Simulation summary

formula & symmetry & functional & result \\
\hline
MnAg3Au4 & I4/mmm & r2SCAN meta-GGA & average Bader volume of Mn 11.4 Å3; average Bader volume of Ag 16.0 Å3; average Bader volume of Au 19.5 Å3 \\
ordered TiPtIn0.5Al0.5 & P-6m2 & r2SCAN meta-GGA & average Bader volume of Ti 11.0 Å3; average Bader volume of Pt 26.3 Å3; average Bader volume of In 16.0 Å3; average Bader volume of Al 8.0 Å3 \\
C5H10N2O6 & P21 & r²SCAN+rVV10 & average Bader volume of C 5.6 Å3; average Bader volume of H 3.4 Å3; average Bader volume of O 16.4 Å3; average Bader volume of N 17.2 Å3 \\
NpSe3 & P21/m & r²SCAN+rVV10 & average Bader volume of Np 19.5 Å3; average Bader volume of Se 29.6 Å3 \\